First-principles data

cubic Fe3V [No. 221]; r2SCAN (remark: doubtful); theoretical E_gap 0.00 eV
tetragonal PdFeSb [No. 129], spins up-down-up-down; HSE12 (remark: doubtful); energy relative to the FM-initialized state 268.9 meV per Fe atom
rhombohedral SnCr2NiO6 [No. 146]; BEEF-vdW; electron band mass 3.39 m₀
orthorhombic GaLaO3 [No. 74]; r2SCAN; G_VRH 65.16 GPa; VRH-averaged elastic modulus E 175.1 GPa; VRH Poisson's ratio 0.344; longitudinal wave speed cL in a polycrystal 6.149 km/s; transverse elastic wave velocity in the polycrystal 3.002 km/s
Ba4SiGe3 [Cm], -1.6% uniaxial strain along [010]; HSE06; theoretical E_gap 0.00 eV
orthorhombic PdCs2F3Br [No. 38]; PBEsol (remark: doubtful); electron band mass 2.09 m₀
trigonal Cd6SSeTe4 [No. 156]; Stillinger-Weber (force field); cell volume per atom 31.3 A^3/atom
rhombohedral CoFe3Si4 [No. 146], +1.2% biaxial strain in the (0001) plane; HSE06; theoretical E_gap 0.00 eV